First-principles data

crystal, symmetry, system, functional, remark, result
free pair of neutral helium and ruthenium atoms, -, putative electronic ground state, scalar-relativistic r2SCAN, -, energy of the next electron configuration found above the lowest at 2.6 Å separation 0.05 eV; energy of the next electron configuration found above the lowest at 2.8 Å separation 0.03 eV; energy of the next electron configuration found above the lowest at 3 Å separation 0.02 eV
nickel disilicide (NiSi2), Fm-3m, "randomly distributed substitutional C on Si sites, c = 2.9/100 per lattice site, or 4% relative to Si sites only", r2SCAN on PBEsol geometries, -, DOS at E_F 0.24 states/(eV atom)
gaseous HfOCl, -, name: chlorooxohafnium, binary-encounter-Bethe (BEB) theory on Hartree-Fock orbitals with an ωB97M-V threshold, not checked against measurements; Hartree-Fock's electronic state may differ from DFT's, total electron-impact ionization cross section at 50 eV 8.46 Å²; total electron-impact ionization cross section at 70 eV 8.87 Å²; total electron-impact ionization cross section at 100 eV 8.61 Å²; total electron-impact ionization cross section at 200 eV 6.86 Å²; total electron-impact ionization cross section at 500 eV 4.06 Å²; total electron-impact ionization cross section at 1000 eV 2.47 Å²
"amorphous SiO2 of ordinary density, built by bond switching", -, "one CO2 molecule, at one cell's lowest site, centred 3.04 Å from the nearest atom of the undisturbed glass, closest contact C to O 3.04 Å", r2SCAN on r2SCAN+rVV10 geometries, not checked against measurements; the glass is a bond-switching model, "solution energy E_sol (gas-phase reference, negative = bound) -0.24 eV"
binding of F⁻ to [FeF4(H2O)2]⁻ in water to give [FeF5(H2O)]²⁻ and H2O, -, -, ωB97M-V/SMD//B3LYP-D4 with no outer waters, this method missed its lab check; the method's mean absolute error on like measurements is 8.1 log units, log K for binding at 25 °C 9.7; standard Gibbs free energy of reaction at 25 °C -55.1 kJ/mol
SiCl3OH on the Si-terminated (110) surface of Mo5Si3, -, -, rev-vdW-DF2, -, change in zero-point energy upon adsorption 0.01 eV; total net Bader charge summed over the adsorbate atoms -0.11 e; adsorption-induced work function change at a coverage of one adsorbate per 1.01 nm² 0.42 eV; highest unscaled harmonic adsorbate frequency ω_max 3353 cm⁻¹
amorphous In-Ga-Zn-O (In:Ga:Zn = 1:2:1), -, "O atom (neighbours Ga at 1.81 Å (which has 4 O), Zn at 1.95 Å (4 O), In at 2.28 Å (4 O); 3.19 Å from the defect) at an O vacancy (charge 0; the missing O was bonded to 1 In and 2 Ga; nearest metals Ga at 1.4 Å, In at 1.7 Å, Ga at 2.9 Å, Zn at 3.3 Å and Ga at 3.4 Å)", HSE06 ΔSCF on r2SCAN geometries, not checked against measurements; a learned potential made the glass, ΔE_B(O 1s) with respect to the pristine-film O average -0.94 eV
amorphous In-Ga-Zn oxide (In:Ga:Zn = 4:2:3), -, "O atom (bonded to 2 In and 2 Zn at 1.95 to 2.51 Å), defect-free, quenched sample 1", HSE06 on r2SCAN geometries, such values missed their lab check; a learned potential made the glass, ¹⁷O quadrupolar coupling constant C_Q -3.39 MHz